{"formula": "vacuum-separated HfO2 (100) slab containing 6 cation planes and constructed from the non-centrosymmetric orthorhombic structure (space group Pca2_1)", "case": "polarization along c, HCl adsorbed on both sides, 2 per side per 25 Å² surface cell", "xc": "one-shot HSE06 on r2SCAN+rVV10 orbitals and geometries", "remark": "not checked against measurements; sensitive to the arrangement of H", "ionisation energy minus that of the adsorbate-free film (taken from the bulk valence band edge, mean of both sides) [eV]": 0.76}